Relaxed structures from a DFT study of P on In's site near the interface of Al2O3 on In-terminated InP(001)

They can include metastable forms and reference structures, such as a clean host or a free molecule. Learned potentials proposed many of the starting structures, and made any amorphous part.

A periodic cell (Al58H2In55O98P49, charge +1, net moment 1 μB), relaxed in r2SCAN:
262
Lattice="11.8136 0 0 0 11.8136 0 0.3338 0.4991 31.6408" pbc="T T T"
In 6.452 5.723 0.001
In 0.52 0.144 0.064
O 7.893 10.857 0.112
In 8.989 3.062 0.151
In 2.764 3.321 0.237
In 11.513 6.297 0.17
In 6.066 0.048 0.427
In 8.925 9.232 0.906
In 2.932 9.089 0.983
P 4.513 4.776 1.556
P 7.405 1.792 1.702
P 10.28 4.659 1.702
P 1.535 1.725 1.825
P 1.351 7.423 1.849
P 7.301 7.501 1.766
P 10.643 10.794 1.855
P 4.536 10.65 2.031
In 5.885 3.289 3.146
In 8.956 0.316 3.2
In 11.806 3.204 3.193
In 3.05 6.087 3.229
In 8.83 6.103 3.255
In 0.035 9.123 3.317
In 2.961 0.335 3.392
In 5.957 9.002 3.369
P 4.522 1.795 4.749
P 1.522 4.635 4.695
P 10.341 7.597 4.718
P 7.481 10.589 4.687
P 10.345 1.787 4.762
P 7.36 4.658 4.753
P 4.397 7.605 4.798
P 1.534 10.571 4.81
In 5.979 0.242 6.178
In 11.817 0.26 6.205
In 2.981 3.2 6.221
In 8.857 3.217 6.242
In 5.914 6.142 6.241
In 11.856 6.133 6.171
In 8.899 9.101 6.202
In 2.976 9.11 6.301
P 1.498 1.724 7.695
P 7.404 1.717 7.724
P 4.434 4.673 7.721
P 10.36 4.696 7.698
P 1.472 7.604 7.721
P 7.398 7.648 7.691
P 4.488 10.613 7.709
P 10.352 10.582 7.695
In 8.887 0.235 9.184
In 2.98 0.262 9.173
In 5.92 3.206 9.184
In 11.828 3.199 9.164
In 2.952 6.131 9.192
In 8.873 6.174 9.164
In 5.936 9.118 9.187
In 11.79 9.083 9.174
P 4.455 7.606 10.645
P 1.469 10.577 10.615
P 10.365 1.72 10.663
P 4.433 1.757 10.68
P 1.459 4.674 10.688
P 7.393 4.708 10.661
P 10.315 7.629 10.702
P 7.415 10.581 10.688
In 2.915 9.06 12.045
In 11.82 0.208 12.125
In 5.955 0.299 12.115
In 8.892 3.233 12.099
In 2.947 3.221 12.165
In 11.778 6.128 12.167
In 5.918 6.164 12.171
In 8.835 9.087 12.201
P 4.414 10.553 13.445
P 1.491 1.673 13.619
P 7.419 1.809 13.597
P 1.442 7.653 13.608
P 10.327 4.645 13.688
P 4.392 4.739 13.669
P 7.353 7.623 13.743
P 10.339 10.572 13.656
In 3.06 12.01 14.977
In 8.867 0.301 15.06
In 11.829 3.12 15.109
In 5.887 3.233 15.08
In 2.86 6.205 15.126
In 11.745 9.023 15.136
In 5.827 9.24 15.052
In 8.865 6.117 15.202
P 4.656 1.473 16.458
P 7.236 10.786 16.479
P 1.53 4.588 16.571
P 4.211 7.884 16.638
P 1.532 10.574 16.555
P 10.393 1.615 16.662
P 7.257 4.708 16.694
P 10.461 7.472 16.748
In 8.765 9.117 17.509
In 3.04 2.882 17.677
P 2.716 9.15 17.754
In 6.056 6.581 18.011
In 8.703 2.983 18.108
In 0.265 0.411 18.228
In 11.512 5.319 18.235
O 1.64 8.15 18.256
In 6.054 0.337 18.451
O 7.21 8.156 18.598
H 9.922 4.306 18.743
O 1.495 1.976 18.814
O 3.323 9.935 18.909
O 7.783 1.382 19.148
O 4.438 3.266 19.167
O 8.636 10.223 19.34
O 3.509 6.002 19.613
O 4.268 0.658 19.709
Al 0.843 8.244 19.826
O 5.789 10.36 19.943
O 0.745 4.537 19.965
Al 4.654 4.768 19.993
O 6.136 5.771 19.977
O 11.212 9.187 19.951
Al 7.189 9.304 19.958
O 11.575 11.657 20.153
Al 1.137 2.847 20.294
Al 10.06 10.638 20.331
Al 4.111 10.824 20.308
Al 4.369 2.169 20.749
O 11.784 6.979 20.737
O 2.246 8.285 20.925
Al 7.949 1.39 20.961
O 11.373 2.418 20.968
O 6.231 2.131 21.122
Al 3.153 6.79 21.09
O 9.519 0.439 21.309
O 2.617 2.876 21.259
Al 0.491 5.463 21.417
O 7.163 8.21 21.395
Al 6.222 6.681 21.534
O 8.524 3.06 21.639
O 4.761 3.985 21.59
Al 10.823 8.362 21.596
O 9.485 9.605 21.679
Al 11.351 0.765 21.801
O 3.122 10.595 21.825
Al 10.247 3.24 22.116
Al 6.671 3.649 22.12
O 2.165 5.638 22.086
O 4.563 6.922 22.118
O 7.305 11.93 22.151
O 4.269 1.039 22.324
O 10.899 4.891 22.354
O 1.223 0.885 22.526
Al 2.122 9.217 22.481
Al 3.077 4.052 22.592
O 6.908 5.412 22.566
O 9.774 7.374 22.643
O 0.308 9.067 22.632
Al 8.384 8.583 22.738
Al 5.938 1.019 22.825
Al 8.932 11.49 23.015
Al 2.809 12.039 22.993
O 10.824 11.459 23.208
O 10.964 2.298 23.428
O 6.474 2.645 23.561
Al 10.205 5.996 23.639
O 1.582 3.731 23.728
O 2.838 8.087 23.68
Al 1.032 2.026 23.943
O 4.138 4.733 23.865
O 8.497 9.984 23.91
Al 3.789 6.551 23.957
Al 11.782 10.242 23.965
O 8.803 1.118 24.136
O 7.557 7.7 24.061
O 1.825 10.364 24.119
Al 7.178 6.006 24.264
O 8.893 5.183 24.443
O 2.77 1.223 24.512
O 6.129 0.413 24.588
O 11.688 6.353 24.557
Al 7.3 1.724 24.801
Al 1.152 5.098 24.861
O 5.28 6.835 24.851
Al 10.261 1.643 25.094
Al 2.401 8.972 25.161
O 2.584 5.965 25.349
Al 8.139 8.953 25.333
O 12.048 1.412 25.393
Al 5.008 4.538 25.389
O 6.746 4.748 25.429
O 10.994 9.576 25.383
O 6.341 9.567 25.6
O 9.435 7.6 25.752
Al 8.485 4.127 25.905
Al 11.348 7.774 25.852
Al 3.663 1.387 26.05
O 10.189 3.327 25.963
Al 5.396 8.157 26.049
O 4.583 2.952 26.122
Al 6.057 11.239 26.069
O 7.798 2.495 26.243
O 1.24 8.332 26.302
O 3.715 8.762 26.288
O 1.029 4.278 26.437
O 9.709 0.471 26.48
O 4.539 11.809 26.737
O 8.583 9.732 26.913
Al 10.258 10.529 26.879
Al 0.732 0.981 26.993
O 4.479 5.32 26.994
Al 2.607 5.09 27.138
Al 11.395 3.603 27.239
O 11.101 6.546 27.182
Al 9.331 6.652 27.239
O 6.578 7.446 27.222
O 12.053 11.175 27.222
O 2.372 1.447 27.298
O 8.652 5.053 27.437
O 6.913 12.093 27.407
Al 8.406 1.288 27.593
Al 2.591 8.109 27.69
Al 4.801 3.641 27.889
O 11.52 2.003 28.033
O 1.922 6.45 28.072
Al 5.558 6.325 28.242
Al 7.668 8.864 28.27
O 3.06 3.801 28.366
O 10.813 9.428 28.41
O 4.165 7.57 28.465
Al 5.372 12.171 28.537
O 4.874 2.075 28.623
O 6.158 4.624 28.616
Al 12.09 6.153 28.554
O 6.097 9.682 28.622
O 8.85 7.479 28.664
O 8.571 2.685 28.752
O 11.679 4.447 28.811
O 2.002 9.532 28.811
Al 0.408 10.376 28.763
Al 3.053 1.926 28.937
Al 7.885 4.262 28.907
O 9.208 12.129 29.032
O 3.675 11.949 29.332
Al 10.651 1.24 29.415
Al 5.161 8.554 29.549
Al 10.023 8.409 29.683
O 11.486 7.129 29.806
O 8.485 9.551 29.774
O 6.094 7.082 29.912
O 11.793 11.726 29.882
Al 3.014 10.499 29.951
Al 8.042 11.218 29.999
O 6.439 12.031 30.015
O 1.733 2.167 30.141
Al 0.566 3.511 30.178
O 8.117 4.845 30.611
O 10.907 2.502 30.72
O 4.153 9.359 30.694
H 4.283 3.012 30.877
O 1.279 4.759 31.197
O 10.375 8.442 31.439
O 2.094 10.826 31.406

A periodic cell (Al58H2In55O98P49, charge +2), relaxed in r2SCAN:
262
Lattice="11.8136 0 0 0 11.8136 0 0.3338 0.4991 31.6408" pbc="T T T"
In 0.519 0.136 0.071
In 8.986 3.082 0.145
O 7.925 10.864 0.108
In 2.765 3.344 0.223
In 11.496 6.336 0.164
In 6.092 0.048 0.436
In 8.957 9.259 0.944
In 2.958 9.093 0.993
P 4.542 4.776 1.547
P 7.437 1.794 1.704
P 10.309 4.664 1.691
P 1.574 1.728 1.816
P 1.377 7.417 1.841
P 7.34 7.505 1.766
P 10.683 10.805 1.881
P 4.573 10.644 2.034
In 5.932 3.305 3.14
In 9.002 0.342 3.213
In 0.046 3.221 3.179
In 3.097 6.096 3.22
In 8.88 6.112 3.252
In 0.097 9.128 3.322
In 3.015 0.353 3.383
In 6.009 9.011 3.372
P 4.591 1.798 4.743
P 1.588 4.639 4.692
P 7.428 4.657 4.749
P 10.41 7.595 4.717
P 7.546 10.593 4.688
P 10.418 1.801 4.761
P 4.462 7.603 4.797
P 1.611 10.573 4.804
In 0.091 0.271 6.189
In 6.062 0.26 6.175
In 3.062 3.212 6.209
In 8.941 3.234 6.242
In 0.131 6.149 6.17
In 6.001 6.154 6.23
In 8.986 9.114 6.191
In 3.065 9.123 6.297
P 1.597 1.724 7.684
P 7.505 1.719 7.728
P 4.537 4.671 7.708
P 10.465 4.698 7.698
P 1.575 7.614 7.727
P 7.505 7.648 7.681
P 4.59 10.618 7.711
P 10.457 10.585 7.683
In 9.014 0.248 9.172
In 3.087 0.273 9.162
In 0.13 3.201 9.152
In 6.027 3.219 9.175
In 3.079 6.141 9.174
In 8.998 6.191 9.153
In 6.072 9.138 9.169
In 11.904 9.106 9.171
P 7.529 4.71 10.646
P 4.603 7.616 10.619
P 1.572 10.612 10.627
P 4.559 1.749 10.675
P 10.494 1.722 10.669
P 1.603 4.664 10.666
P 10.456 7.629 10.704
P 7.581 10.571 10.686
In 3.056 9.078 11.983
In 6.124 0.306 12.073
In 9.027 3.243 12.089
In 0.127 6.121 12.135
In 6.102 6.206 12.137
In 0.134 0.246 12.169
In 3.076 3.211 12.15
In 9.021 9.103 12.218
P 4.588 10.545 13.378
P 1.629 7.644 13.55
P 7.579 1.791 13.594
P 4.584 4.736 13.595
P 1.608 1.736 13.682
P 10.491 4.646 13.669
P 10.516 10.57 13.727
P 7.568 7.608 13.761
In 3.22 11.989 14.878
In 6.111 3.31 15.024
In 3.072 6.186 15.016
In 5.984 9.213 14.973
In 9.007 0.313 15.107
In 0.205 9.015 15.136
In 11.861 3.127 15.201
In 9.149 6.137 15.238
P 4.691 1.636 16.339
P 1.625 4.742 16.538
P 1.903 10.51 16.513
P 7.264 10.8 16.476
P 4.494 7.739 16.595
P 7.574 4.624 16.667
P 10.562 1.529 16.76
P 10.743 7.526 16.794
In 8.934 9.172 17.337
In 3.001 2.928 17.594
P 3.162 9.088 17.745
In 6.417 6.475 17.963
In 6.052 0.642 18.248
In 9.004 2.976 18.219
In 0.553 12.052 18.312
O 1.945 8.271 18.363
In 0.943 6.083 18.58
O 7.742 7.906 18.643
O 1.534 2.001 18.795
O 4.07 9.696 18.852
O 7.768 1.464 19.135
O 4.33 3.297 19.144
O 8.701 10.296 19.17
H 9.646 4.095 19.361
O 1.849 10.765 19.528
O 4.422 0.548 19.74
O 3.075 5.976 19.653
Al 1.168 9.177 19.77
O 0.621 4.516 19.946
O 5.832 5.888 19.89
O 11.261 9.293 19.918
Al 4.396 4.832 19.959
Al 8.011 8.892 20.054
O 11.388 11.838 20.141
Al 3.456 10.952 20.161
Al 1.037 2.841 20.258
Al 10.033 10.726 20.275
O 11.834 6.935 20.585
Al 4.316 2.221 20.739
Al 7.833 1.41 20.954
O 11.297 2.452 21.01
O 2.233 8.444 20.998
O 6.151 2.206 21.082
O 2.512 2.882 21.234
Al 2.917 6.848 21.17
O 9.357 0.375 21.341
O 9.291 9.305 21.31
Al 0.351 5.434 21.417
O 7.095 8.112 21.366
Al 10.909 8.258 21.427
O 4.621 4.043 21.545
Al 6.043 6.667 21.503
O 8.426 3.033 21.708
Al 11.245 0.8 21.841
O 3.083 10.675 21.944
Al 10.147 3.248 22.14
Al 6.598 3.656 22.122
O 2.003 5.639 22.149
O 4.4 6.886 22.091
O 7.142 11.946 22.133
O 4.162 1.186 22.318
O 10.8 4.884 22.393
O 6.795 5.421 22.52
O 1.128 0.883 22.557
Al 2.968 4.047 22.59
O 9.826 7.37 22.611
O 12.041 9.087 22.571
Al 2.066 9.286 22.595
Al 8.369 8.464 22.713
Al 5.813 1.037 22.85
Al 8.784 11.547 23.037
Al 2.754 12.136 22.99
O 10.694 11.399 23.157
O 10.848 2.241 23.427
O 6.357 2.653 23.564
O 1.494 3.704 23.745
Al 10.138 6.007 23.683
O 2.761 8.076 23.72
O 8.486 9.924 23.766
O 4.051 4.707 23.87
Al 11.662 10.202 23.95
Al 0.936 2.015 23.97
Al 3.703 6.529 23.991
O 7.54 7.661 24.041
O 8.675 1.113 24.17
Al 7.061 5.994 24.247
O 1.681 10.302 24.187
O 8.799 5.17 24.422
O 2.694 1.199 24.544
O 6.017 0.415 24.594
O 11.629 6.34 24.585
Al 7.17 1.743 24.831
O 5.241 6.855 24.789
Al 1.085 5.083 24.873
Al 10.162 1.635 25.123
Al 2.311 8.943 25.215
Al 8.112 8.94 25.286
O 11.956 1.397 25.405
Al 4.932 4.449 25.378
O 6.659 4.718 25.399
O 2.516 5.953 25.362
O 10.907 9.546 25.385
O 6.308 9.555 25.537
O 9.385 7.564 25.731
Al 8.41 4.126 25.898
Al 11.29 7.75 25.881
O 10.12 3.325 25.963
Al 5.346 8.156 26.018
Al 3.605 1.33 26.076
O 4.544 2.881 26.124
Al 5.997 11.21 26.072
O 7.729 2.498 26.255
O 3.658 8.721 26.303
O 0.972 4.25 26.442
O 1.166 8.304 26.36
O 9.638 0.454 26.477
O 4.477 11.75 26.748
O 8.525 9.717 26.87
Al 10.201 10.516 26.887
Al 0.671 0.957 26.996
O 4.423 5.274 26.966
Al 11.334 3.581 27.247
Al 2.55 5.055 27.152
O 11.031 6.511 27.193
Al 9.264 6.632 27.234
O 6.51 7.428 27.189
O 11.992 11.15 27.22
O 2.313 1.405 27.311
O 8.568 5.044 27.428
O 6.862 12.079 27.392
Al 8.349 1.278 27.606
Al 2.537 8.067 27.725
Al 4.755 3.604 27.896
O 11.46 1.979 28.031
O 1.862 6.409 28.09
Al 5.506 6.305 28.227
Al 7.6 8.858 28.242
O 3.014 3.76 28.359
O 10.749 9.415 28.4
O 4.108 7.521 28.486
O 4.833 2.032 28.619
O 6.095 4.608 28.62
Al 12.026 6.122 28.565
O 8.785 7.478 28.643
O 6.01 9.674 28.553
Al 5.333 12.118 28.552
O 8.499 2.672 28.758
O 11.628 4.416 28.82
O 1.948 9.5 28.83
Al 0.356 10.349 28.763
Al 3.012 1.884 28.945
Al 7.825 4.25 28.912
O 9.181 12.119 29.023
O 3.633 11.916 29.34
Al 10.63 1.214 29.432
Al 5.119 8.539 29.527
Al 9.956 8.402 29.674
O 8.408 9.54 29.743
O 11.407 7.105 29.803
O 6.087 7.091 29.882
O 11.767 11.698 29.888
Al 2.967 10.471 29.964
Al 8.032 11.21 30.008
O 6.419 11.993 30.022
O 1.695 2.135 30.143
Al 0.544 3.494 30.185
O 8.094 4.849 30.602
O 10.883 2.486 30.724
O 4.128 9.342 30.685
H 4.258 3.053 30.824
O 1.272 4.751 31.18
O 10.366 8.492 31.413
O 2.081 10.809 31.432
In 6.783 6.25 31.625

A periodic cell (Al58H2In55O98P49, charge +2), relaxed in r2SCAN:
262
Lattice="11.8136 0 0 0 11.8136 0 0.3338 0.4991 31.6408" pbc="T T T"
In 0.512 0.136 0.065
O 7.908 10.861 0.114
In 8.981 3.069 0.152
In 2.757 3.328 0.232
In 11.504 6.304 0.168
In 6.073 0.04 0.436
In 8.932 9.237 0.923
In 2.932 9.082 0.982
P 4.521 4.767 1.553
P 7.414 1.786 1.705
P 10.288 4.654 1.7
P 1.547 1.717 1.819
P 1.357 7.411 1.847
P 7.311 7.493 1.765
P 10.656 10.79 1.866
P 4.544 10.634 2.029
In 5.899 3.285 3.144
In 8.971 0.317 3.202
In 11.822 3.199 3.186
In 3.066 6.081 3.223
In 8.844 6.097 3.253
In 0.054 9.114 3.318
In 2.977 0.33 3.386
In 5.97 8.993 3.369
P 4.547 1.781 4.745
P 1.548 4.623 4.69
P 10.366 7.584 4.719
P 7.504 10.577 4.683
P 10.37 1.78 4.763
P 7.384 4.645 4.753
P 4.42 7.59 4.801
P 1.559 10.559 4.809
In 6.01 0.233 6.171
In 11.845 0.249 6.197
In 3.01 3.188 6.211
In 8.885 3.208 6.241
In 0.079 6.125 6.163
In 5.946 6.131 6.236
In 8.929 9.094 6.194
In 3.004 9.099 6.297
P 1.534 1.707 7.688
P 7.442 1.698 7.727
P 4.473 4.652 7.716
P 10.409 4.679 7.691
P 1.508 7.59 7.728
P 7.439 7.633 7.687
P 4.527 10.598 7.705
P 10.387 10.568 7.695
In 8.936 6.168 9.142
In 3.02 0.248 9.157
In 8.929 0.22 9.184
In 5.958 3.188 9.177
In 11.87 3.177 9.155
In 2.999 6.111 9.18
In 5.982 9.107 9.173
In 11.829 9.076 9.172
P 7.472 4.681 10.63
P 4.513 7.582 10.632
P 1.515 10.572 10.617
P 4.474 1.73 10.681
P 10.422 1.694 10.67
P 1.514 4.644 10.684
P 10.363 7.615 10.711
P 7.462 10.558 10.694
In 2.968 9.039 12.009
In 11.88 0.197 12.142
In 5.999 0.275 12.108
In 8.95 3.212 12.088
In 11.843 6.106 12.143
In 6.033 6.16 12.115
In 2.987 3.185 12.161
In 8.888 9.076 12.211
P 4.461 10.511 13.441
P 7.482 1.777 13.587
P 4.53 4.697 13.586
P 1.496 7.645 13.589
P 1.524 1.674 13.68
P 10.378 4.645 13.68
P 10.405 10.553 13.677
P 7.42 7.591 13.758
In 3.054 6.223 14.958
In 5.913 9.234 15.041
In 3.081 11.931 14.967
In 8.91 0.274 15.064
In 11.77 3.096 15.14
In 5.966 3.204 15.065
In 11.749 8.943 15.145
In 8.983 6.13 15.233
P 1.851 4.435 16.344
P 4.794 1.337 16.395
P 7.345 10.715 16.5
P 1.542 10.506 16.593
P 10.374 1.628 16.711
P 7.372 4.647 16.668
P 4.266 7.85 16.664
P 10.598 7.392 16.812
In 8.906 9.064 17.547
In 3.149 2.61 17.653
P 2.756 9.098 17.773
In 6.238 6.536 17.944
In 0.241 0.406 18.249
In 8.81 3.053 18.221
O 1.669 8.049 18.332
In 6.149 0.293 18.445
In 1.481 5.669 18.388
O 7.303 8.132 18.605
O 1.486 1.992 18.793
O 3.31 9.883 18.952
O 7.787 1.428 19.163
O 4.366 3.32 19.156
H 9.6 4.106 19.332
O 8.623 10.265 19.328
O 4.268 0.685 19.68
O 3.219 5.973 19.656
O 5.928 5.889 19.931
Al 0.809 8.363 19.885
O 11.162 9.249 19.946
Al 7.2 9.31 19.938
O 5.791 10.37 19.906
O 0.701 4.564 19.953
Al 4.533 4.807 20
O 11.545 11.704 20.183
Al 1.096 2.851 20.28
Al 4.117 10.855 20.306
Al 10.014 10.703 20.354
Al 4.348 2.2 20.747
O 11.797 7.037 20.74
Al 7.909 1.429 20.975
O 11.347 2.461 20.976
O 2.223 8.358 20.953
O 6.194 2.189 21.115
O 2.569 2.893 21.248
Al 3.03 6.834 21.199
O 9.48 0.476 21.331
Al 0.388 5.488 21.42
O 7.113 8.23 21.386
Al 6.154 6.718 21.525
O 4.683 4.029 21.581
Al 10.775 8.399 21.601
O 8.468 3.071 21.705
O 9.43 9.627 21.667
O 3.122 10.632 21.834
Al 11.307 0.817 21.853
Al 10.196 3.262 22.123
Al 6.649 3.668 22.143
O 2.062 5.643 22.119
O 4.495 6.912 22.099
O 7.253 11.96 22.144
O 4.239 1.084 22.307
O 10.828 4.915 22.362
O 1.195 0.897 22.537
O 6.851 5.441 22.539
Al 2.093 9.277 22.52
Al 3.014 4.058 22.608
O 9.74 7.399 22.636
O 0.271 9.112 22.614
Al 8.337 8.602 22.734
Al 5.896 1.04 22.844
Al 8.88 11.516 23.032
Al 2.793 12.079 22.981
O 10.774 11.473 23.227
O 10.928 2.279 23.406
O 6.408 2.664 23.579
O 1.539 3.73 23.744
Al 10.145 6.031 23.662
O 2.795 8.088 23.678
O 4.088 4.736 23.88
O 8.452 10 23.907
Al 1.008 2.026 23.962
Al 3.737 6.549 24.023
Al 11.738 10.258 23.977
O 8.748 1.142 24.142
O 7.529 7.71 24.05
O 1.786 10.362 24.128
Al 7.107 6.028 24.263
O 8.834 5.193 24.432
O 2.747 1.223 24.515
O 6.084 0.419 24.591
O 11.647 6.362 24.556
Al 7.245 1.74 24.822
O 5.259 6.868 24.83
Al 1.102 5.105 24.872
Al 10.22 1.642 25.097
Al 2.361 8.971 25.173
Al 8.109 8.957 25.332
O 12.011 1.411 25.395
Al 4.977 4.471 25.384
O 6.7 4.745 25.41
O 2.533 5.979 25.358
O 10.956 9.575 25.384
O 6.314 9.568 25.595
O 9.405 7.592 25.741
O 10.158 3.333 25.946
Al 8.448 4.135 25.897
Al 11.314 7.778 25.863
Al 3.634 1.355 26.064
O 4.568 2.906 26.125
Al 5.367 8.166 26.06
Al 6.029 11.235 26.073
O 7.761 2.509 26.255
O 1.204 8.331 26.311
O 3.681 8.754 26.285
O 0.996 4.273 26.44
O 9.673 0.47 26.471
O 4.506 11.78 26.742
O 8.555 9.727 26.911
Al 10.224 10.531 26.889
Al 0.697 0.978 26.998
O 4.448 5.29 26.969
Al 11.355 3.6 27.241
Al 2.576 5.076 27.15
O 11.068 6.54 27.181
Al 9.298 6.65 27.237
O 6.558 7.432 27.207
O 12.018 11.17 27.22
O 2.34 1.429 27.302
O 8.618 5.051 27.43
O 6.885 12.096 27.401
Al 8.38 1.287 27.598
Al 2.561 8.098 27.696
Al 4.776 3.621 27.894
O 11.482 2 28.028
O 1.891 6.44 28.076
Al 5.539 6.31 28.228
Al 7.64 8.861 28.271
O 3.035 3.783 28.361
O 4.144 7.55 28.446
O 10.784 9.424 28.407
Al 5.352 12.149 28.549
O 4.849 2.055 28.626
O 6.133 4.611 28.605
Al 12.057 6.145 28.556
O 6.058 9.671 28.598
O 8.822 7.477 28.662
O 8.556 2.68 28.754
O 11.651 4.439 28.813
O 1.974 9.521 28.808
Al 0.38 10.37 28.763
Al 3.029 1.905 28.944
Al 7.862 4.254 28.907
O 9.192 12.12 29.022
O 3.653 11.932 29.336
Al 10.629 1.237 29.421
Al 5.136 8.538 29.536
Al 9.996 8.405 29.685
O 11.453 7.122 29.805
O 8.453 9.544 29.772
O 6.076 7.072 29.896
O 11.773 11.721 29.88
Al 2.988 10.482 29.953
Al 8.038 11.214 30.007
O 6.429 12.011 30.021
O 1.707 2.154 30.138
Al 0.548 3.506 30.181
O 8.1 4.841 30.605
O 10.889 2.499 30.722
O 4.129 9.338 30.683
H 4.262 3.033 30.847
O 1.27 4.756 31.19
O 10.369 8.455 31.434
O 2.078 10.811 31.411
In 6.777 6.226 31.634
